Compound; Case; Functional; Remark; Result
fragmentation of surface-bound SiBr₂CH₃ into CH₃ and SiBr₂ adsorbates on ZrSi₂(021) (Si as the terminating layer, unit cell edges c < a < b); -; harmonic transition-state theory on r2SCAN+rVV10//rev-vdW-DF2; the same calculation in rev-vdW-DF2 missed its lab check on barriers; "base-10 logarithm of the forward reaction rate constant in s⁻¹ at 200 °C -4.4; base-10 logarithm of the forward reaction rate constant in s⁻¹ at 300 °C -1.4; base-10 logarithm of the forward reaction rate constant in s⁻¹ at 400 °C 0.6; lg(k_rev/s⁻¹) at 300 °C, site-normalised, unit coverages -4.7"
cyclo[CH(SiH)CHCHCHCH]* decomposition to (Cp)* and SiH* over Si-terminated HfSi(210) (indexed with b < c < a); -; harmonic transition-state theory on rev-vdW-DF2; this method missed its lab check on barriers; "base-10 logarithm of the forward reaction rate constant in s⁻¹ at 200 °C 7.7; base-10 logarithm of the forward reaction rate constant in s⁻¹ at 300 °C 8.7; base-10 logarithm of the forward reaction rate constant in s⁻¹ at 400 °C 9.4; lg(k_rev/s⁻¹) at 300 °C, site-normalised, unit coverages 5.2"
Cl loss from adsorbed SiHCl₃ to give SiHCl₂* and Cl* on the Co/Si termination of CoSi(100) after preadsorption of 4.3 PF₃/nm²; supercell area of 1.17 nm²; harmonic transition-state theory on rev-vdW-DF2; "this method missed its lab check on clean surfaces' barriers; an adsorbed state may be short-lived; the saddle has no imaginary mode on a rigid slab; an earlier saddle may be higher"; "base-10 logarithm of the forward reaction rate constant in s⁻¹ at 200 °C -3.1; base-10 logarithm of the forward reaction rate constant in s⁻¹ at 300 °C -0.6; base-10 logarithm of the forward reaction rate constant in s⁻¹ at 400 °C 1.1"
reaction TaBr* → Ta* + Br* on Al-terminated Al₃Ta(110) precovered with 17.9 Ta per nm²; supercell area of 1.4 nm²; harmonic transition-state theory on RPBE//rev-vdW-DF2; -; "base-10 logarithm of the forward reaction rate constant in s⁻¹ at 200 °C 11.9; base-10 logarithm of the forward reaction rate constant in s⁻¹ at 300 °C 11.9; base-10 logarithm of the forward reaction rate constant in s⁻¹ at 400 °C 12.0; lg(k_rev/s⁻¹) at 300 °C, site-normalised, unit coverages 9.6"
surface reaction SiHCH₃(a) → CH₃(a) + SiH(a) on NiSi(010) terminated by both Ni and Si atoms (cell with b < a < c); -; harmonic transition-state theory on RPBE//rev-vdW-DF2; -; "base-10 logarithm of the forward reaction rate constant in s⁻¹ at 200 °C 1.5; base-10 logarithm of the forward reaction rate constant in s⁻¹ at 300 °C 3.4; base-10 logarithm of the forward reaction rate constant in s⁻¹ at 400 °C 4.7; lg(k_rev/s⁻¹) at 300 °C, site-normalised, unit coverages 3.9"
breakdown of surface-bound CH₃NH₂ to adsorbed CH₃ and NH₂ fragments on (010)-oriented ScSi (Sc/Si surface termination, unit cell edges c < a < b); -; harmonic transition-state theory on r2SCAN+rVV10//rev-vdW-DF2; the same calculation in rev-vdW-DF2 missed its lab check on barriers; "base-10 logarithm of the forward reaction rate constant in s⁻¹ at 200 °C -0.2; base-10 logarithm of the forward reaction rate constant in s⁻¹ at 300 °C 2.2; base-10 logarithm of the forward reaction rate constant in s⁻¹ at 400 °C 3.8; lg(k_rev/s⁻¹) at 300 °C, site-normalised, unit coverages -10.0; log10 of the reactive sticking coefficient at 300 °C -3.7"
the reaction Ru(CH3)F4* → RuF4* + CH3* on Al/Ru-terminated RuAl(110); -; harmonic transition-state theory on rev-vdW-DF2; "this method missed its lab check on barriers; the barrier may be far too high, as the top wasn't joined to the reactant; no saddle, as the path falls straight to the products"; "base-10 logarithm of the forward reaction rate constant in s⁻¹ at 200 °C 8.2; base-10 logarithm of the forward reaction rate constant in s⁻¹ at 300 °C 8.9; base-10 logarithm of the forward reaction rate constant in s⁻¹ at 400 °C 9.4; lg(k_rev/s⁻¹) at 300 °C, site-normalised, unit coverages 4.9"
the reaction MoCl4* → MoCl3* + Cl* on Mo/Si-terminated tetragonal MoSi2(110); -; harmonic transition-state theory on r2SCAN+rVV10//rev-vdW-DF2; the same calculation in rev-vdW-DF2 missed its lab check on barriers; "base-10 logarithm of the forward reaction rate constant in s⁻¹ at 200 °C 7.0; base-10 logarithm of the forward reaction rate constant in s⁻¹ at 300 °C 8.1; base-10 logarithm of the forward reaction rate constant in s⁻¹ at 400 °C 8.8; lg(k_rev/s⁻¹) at 300 °C, site-normalised, unit coverages 9.9; log10 of the reactive sticking coefficient at 300 °C 0.0"
ALD surface step Mo(CH₂CHCH₂)₄* + O* → Mo(CH₂CHCH₂)₃(CH₂CHCH)* + OH* on Mo(110) with 9.1 nm⁻² of preadsorbed O; supercell area of 1.75 nm²; harmonic transition-state theory on rev-vdW-DF2; "this method missed its lab check on clean surfaces' barriers; may be too fast, as any rise to the separated fragments isn't counted"; "lg(k_f/s⁻¹) at 200 °C, site-normalised, unit coverages -0.2; lg(k_f/s⁻¹) at 300 °C, site-normalised, unit coverages 2.1; lg(k_f/s⁻¹) at 400 °C, site-normalised, unit coverages 3.8"
the reaction RhO(hfac)* → Rh(hfac)* + O* on Rh(211); hfac: hexafluoroacetylacetonate; harmonic transition-state theory on RPBE//rev-vdW-DF2; -; "base-10 logarithm of the forward reaction rate constant in s⁻¹ at 200 °C 12.2; base-10 logarithm of the forward reaction rate constant in s⁻¹ at 300 °C 12.4; base-10 logarithm of the forward reaction rate constant in s⁻¹ at 400 °C 12.6; lg(k_rev/s⁻¹) at 300 °C, site-normalised, unit coverages 8.9"
reaction Ir(C2H4)2(Cp)* → Ir(cyclo[CCHCHCHCH])(C2H4)2* + H* on Ir(111) precovered with 5.0 O per nm²; supercell area of 1.61 nm²; harmonic transition-state theory on r2SCAN+rVV10//rev-vdW-DF2; "the same calculation in rev-vdW-DF2 missed its lab check on clean surfaces' barriers; the barrier may be too low, as DFT didn't follow the whole path; no saddle, as the path falls straight to the products; may be too fast, as any rise to the separated fragments isn't counted"; "base-10 logarithm of the forward reaction rate constant in s⁻¹ at 200 °C 12.9; base-10 logarithm of the forward reaction rate constant in s⁻¹ at 300 °C 12.8; base-10 logarithm of the forward reaction rate constant in s⁻¹ at 400 °C 12.7"
reaction Ru(C2H5)Cp(CO)2* → Ru(C2H4)Cp(CO)2* + H* on Ru(10-15) precovered with 8.9 O per nm²; supercell area of 1.69 nm²; harmonic transition-state theory on rev-vdW-DF2; "this method missed its lab check on clean surfaces' barriers; the layer rearranges into a higher form than its reference, and a lower one may exist; the layer has a lower arrangement that the search missed; the search may have missed a lower arrangement of the layer; may be too fast, as any rise to the separated fragments isn't counted; further bonds break past the saddle"; "base-10 logarithm of the forward reaction rate constant in s⁻¹ at 200 °C -1.1; base-10 logarithm of the forward reaction rate constant in s⁻¹ at 300 °C 1.3; base-10 logarithm of the forward reaction rate constant in s⁻¹ at 400 °C 2.9"
elementary step NH₂* → NH* + H* on the Al/Cu-terminated θ-CuAl₂(101) surface; -; harmonic transition-state theory on optB88-vdW//rev-vdW-DF2; the same calculation in rev-vdW-DF2 missed its lab check on barriers; "base-10 logarithm of the forward reaction rate constant in s⁻¹ at 200 °C 0.1; base-10 logarithm of the forward reaction rate constant in s⁻¹ at 300 °C 2.4; base-10 logarithm of the forward reaction rate constant in s⁻¹ at 400 °C 4.0; lg(k_rev/s⁻¹) at 300 °C, site-normalised, unit coverages 1.2"
the reaction TiBr2* → TiBr* + Br* on Si/Ti-terminated C54-TiSi2(131) (axes a < b < c); -; harmonic transition-state theory on optB88-vdW//rev-vdW-DF2; "the same calculation in rev-vdW-DF2 missed its lab check on barriers; the saddle has no imaginary mode on a rigid slab"; "base-10 logarithm of the forward reaction rate constant in s⁻¹ at 200 °C 2.4; base-10 logarithm of the forward reaction rate constant in s⁻¹ at 300 °C 4.2; base-10 logarithm of the forward reaction rate constant in s⁻¹ at 400 °C 5.5; lg(k_rev/s⁻¹) at 300 °C, site-normalised, unit coverages 10.4"
reaction Al(CH3)(Cp)* → Al(Cp)* + CH3* on Al/Ir-terminated IrAl(110); -; harmonic transition-state theory on rev-vdW-DF2; "this method missed its lab check on barriers; an adsorbate's ring lies on the surface, and has nearly left its metal"; "base-10 logarithm of the forward reaction rate constant in s⁻¹ at 200 °C -3.3; base-10 logarithm of the forward reaction rate constant in s⁻¹ at 300 °C -0.5; base-10 logarithm of the forward reaction rate constant in s⁻¹ at 400 °C 1.5"
SiH₃N(C(CH₃)(NCH(CH₃)₂))(CH(CH₃)₂)* → iPr-amd* + SiH₃* on the Co/Si-terminated CoSi₂(110) surface; iPr-amd: N,N'-diisopropylacetamidinate; harmonic transition-state theory on optB88-vdW//rev-vdW-DF2; "the same calculation in rev-vdW-DF2 missed its lab check on barriers; a lower, chelated state may have been missed; the path may rise further; it probably has a faster way to split; only an estimate, as no saddle converged"; "base-10 logarithm of the forward reaction rate constant in s⁻¹ at 200 °C 12.2; base-10 logarithm of the forward reaction rate constant in s⁻¹ at 300 °C 12.2; base-10 logarithm of the forward reaction rate constant in s⁻¹ at 400 °C 12.2"
reaction Al(N(CH₃)₂)3Cl* → Al(N(CH₃)₂)3* + Cl* on Al-terminated D023-ZrAl₃(110); -; harmonic transition-state theory on r2SCAN+rVV10//rev-vdW-DF2; the same calculation in rev-vdW-DF2 missed its lab check on barriers; "base-10 logarithm of the forward reaction rate constant in s⁻¹ at 200 °C 6.3; base-10 logarithm of the forward reaction rate constant in s⁻¹ at 300 °C 7.7; base-10 logarithm of the forward reaction rate constant in s⁻¹ at 400 °C 8.7; lg(k_rev/s⁻¹) at 300 °C, site-normalised, unit coverages 2.7"
Al(CH₃CH(CH₂)CH₃)(CH₂CHCH₂)* → Al(CH₂CHCH₂)* + CH₃CH(CH₂)CH₃* on the Al-terminated Ni₂Al₃(101̄1) surface; -; harmonic transition-state theory on r2SCAN+rVV10//rev-vdW-DF2; the same calculation in rev-vdW-DF2 missed its lab check on barriers; "base-10 logarithm of the forward reaction rate constant in s⁻¹ at 200 °C 3.4; base-10 logarithm of the forward reaction rate constant in s⁻¹ at 300 °C 5.0; base-10 logarithm of the forward reaction rate constant in s⁻¹ at 400 °C 6.1; lg(k_rev/s⁻¹) at 300 °C, site-normalised, unit coverages 3.4"
the reaction CoH(PF3)3* → CoH(PF3)2* + PF3* on Co(0001); -; harmonic transition-state theory on optB88-vdW//rev-vdW-DF2; the same calculation in rev-vdW-DF2 missed its lab check on barriers; "base-10 logarithm of the forward reaction rate constant in s⁻¹ at 200 °C 7.4; base-10 logarithm of the forward reaction rate constant in s⁻¹ at 300 °C 8.3; base-10 logarithm of the forward reaction rate constant in s⁻¹ at 400 °C 8.9; lg(k_rev/s⁻¹) at 300 °C, site-normalised, unit coverages 7.1"
surface reaction CH₃_ads → CH₂_ads + H_ads on Ti₅Si₃(0001), Si/Ti termination; -; harmonic transition-state theory on rev-vdW-DF2; "this method missed its lab check on barriers; the program warned about an electronic state"; "base-10 logarithm of the forward reaction rate constant in s⁻¹ at 200 °C 3.4; base-10 logarithm of the forward reaction rate constant in s⁻¹ at 300 °C 5.2; base-10 logarithm of the forward reaction rate constant in s⁻¹ at 400 °C 6.5; lg(k_rev/s⁻¹) at 300 °C, site-normalised, unit coverages -2.0"
cyclo[CH(O)CH₂CH₂CHCHCH₂CH₂CH]* + * → cyclo[C(O)CH₂CH₂CHCHCH₂CH₂CH]* + H* over Pt(111); -; harmonic transition-state theory on RPBE//rev-vdW-DF2; "the barrier may be far too high, as the top wasn't joined to the reactant; no saddle, as the path falls straight to the products"; "base-10 logarithm of the forward reaction rate constant in s⁻¹ at 200 °C 11.7; base-10 logarithm of the forward reaction rate constant in s⁻¹ at 300 °C 12.0; base-10 logarithm of the forward reaction rate constant in s⁻¹ at 400 °C 12.3; lg(k_rev/s⁻¹) at 300 °C, site-normalised, unit coverages 2.4"
CH₃NH₂* → CH₃NH* + H* on the Al-terminated NiAl(100) surface; -; harmonic transition-state theory on optB88-vdW//rev-vdW-DF2; the same calculation in rev-vdW-DF2 missed its lab check on barriers; "base-10 logarithm of the forward reaction rate constant in s⁻¹ at 200 °C 6.8; base-10 logarithm of the forward reaction rate constant in s⁻¹ at 300 °C 7.9; base-10 logarithm of the forward reaction rate constant in s⁻¹ at 400 °C 8.7; lg(k_rev/s⁻¹) at 300 °C, site-normalised, unit coverages -1.5; log10 of the reactive sticking coefficient at 300 °C 0.0"
reaction NH* → H* + N* on Al/Co-terminated CoAl(110) precovered with 6.6 AlCl per nm²; supercell area of 0.91 nm²; harmonic transition-state theory on RPBE//rev-vdW-DF2; "the barrier may be too high, as the path starts above the reactants' lowest state; the layer rearranges into a higher form than its reference, and a lower one may exist"; "base-10 logarithm of the forward reaction rate constant in s⁻¹ at 200 °C -3.3; base-10 logarithm of the forward reaction rate constant in s⁻¹ at 300 °C -0.3; base-10 logarithm of the forward reaction rate constant in s⁻¹ at 400 °C 1.7; lg(k_rev/s⁻¹) at 300 °C, site-normalised, unit coverages -0.4"
H₂O* → OH* + H* on Si-terminated IrSi(011) (b < a < c) with 15.3 Si nm⁻² preadsorbed; supercell area of 1.57 nm²; harmonic transition-state theory on RPBE//rev-vdW-DF2; "the surface itself rearranges; the layer is metastable"; "base-10 logarithm of the forward reaction rate constant in s⁻¹ at 200 °C 11.6; base-10 logarithm of the forward reaction rate constant in s⁻¹ at 300 °C 11.7; base-10 logarithm of the forward reaction rate constant in s⁻¹ at 400 °C 11.8; lg(k_rev/s⁻¹) at 300 °C, site-normalised, unit coverages -4.0"